Formula  Method  Shortest nearest-neighbor distance across the interface [Å]  Interface dipole [eV]
Fm-3m Ir(100) on C2/m Ga2O3(100)  r2SCAN+rVV10  2.29  1.00